Computed values

Hf5Ga4 (P63/mcm), on the lattice of Hf5Al4 / MACE-MPA-0 (machine-learned potential) / VRH shear modulus G: 54.21 GPa / E$_{VRH}$: 137.4 GPa / c$_{11}$: 180.7 GPa / c$_{12}$: 74.13 GPa / c$_{13}$: 48.92 GPa / c$_{33}$: 183.5 GPa
Mg4Zn3O7 (R-3m) / r2SCAN meta-GGA / calculated minimum direct band gap: 3.105 eV